Computed values

adsorbed SiBr2 on the Si-terminated (10-12) surface of NbSi2 at a preadsorbed Si coverage of 15.6 atoms nm⁻², simulation cell of 1.53 nm² in the surface plane | rev-vdW-DF2 (remark: the surface itself rearranges; an adsorbed state may be short-lived; the layer has a lower arrangement that the search missed; the layer is metastable) | shortest adsorbate-surface Si-Si bond length: 2.33 Å | maximum Br-Si bond length within the adsorbate: 2.26 Å
SiH2Cl/NiSi(111) adsorption system (Ni/Si-terminated, 2.6 PF3/nm² preadsorbed), simulation cell of 1.16 nm² in the surface plane | rev-vdW-DF2 | shortest adsorbate-surface Si-Si bond length: 2.37 Å | length of the Si–H bond in the adsorbed state: 1.49 Å | length of the Si–Cl bond in the adsorbed state: 2.10 Å
SiH3SiH2SiH2 adsorbed on Si-terminated PtSi(011) (axes b < a < c) precovered with 3.8 CH3 per nm², simulation cell of 1.58 nm² in the surface plane | rev-vdW-DF2 | shortest adsorbate-surface Si-Si bond length: 2.35 Å | maximum Si-H bond length within the adsorbate: 1.50 Å | intra-adsorbate Si–Si bond length: 2.36 Å
SiH3 on CH2CHCH2-covered, Si-terminated NiSi2(111) (CH2CHCH2 coverage 5.2 nm⁻²), simulation cell of 1.15 nm² in the surface plane | rev-vdW-DF2 (remark: the surface itself rearranges; the layer has a lower arrangement that the search missed; the search may have missed a lower arrangement of the layer) | shortest adsorbate-surface Si-Si bond length: 2.38 Å | maximum Si-H bond length within the adsorbate: 1.50 Å
SiHCl2 adsorbed on Ni-terminated δ-Ni2Si(100) (axes b < a < c) precovered with 13.4 Si per nm², 1.05 nm² cell | rev-vdW-DF2 (remark: the surface itself rearranges) | shortest adsorbate-surface Si-Si bond length: 2.35 Å | maximum Cl-Si bond length within the adsorbate: 2.08 Å | length of the Si–H bond in the adsorbed state: 1.49 Å
SiHCH3 adsorbed on Mo/Si-terminated tetragonal MoSi2(110) | rev-vdW-DF2 | shortest adsorbate-surface Si-Si bond length: 2.28 Å | d_min(Si–Mo), adsorbate Si to surface Mo: 2.62 Å | d_min(H–Mo), adsorbate H to surface Mo: 1.83 Å | length of the C–H bond in the adsorbed state: 1.10 Å | length of the C–Si bond in the adsorbed state: 1.88 Å | length of the Si–H bond in the adsorbed state: 1.81 Å
SiH2Cl adsorbed on O-precovered (17.0 nm⁻²) Si-terminated Mo3Si(110), simulation cell of 1.35 nm² in the surface plane | rev-vdW-DF2 (remark: the surface itself rearranges; the layer rearranges into a lower form than its reference; the layer has a lower arrangement that the search missed; the search may have missed a lower arrangement of the layer; may include a further rebuilding of the surface) | shortest adsorbate-surface Si-Si bond length: 2.44 Å | d_min(Cl–Si), adsorbate Cl to surface Si: 2.28 Å | length of the Si–H bond in the adsorbed state: 1.49 Å | length of the Si–Cl bond in the adsorbed state: 2.26 Å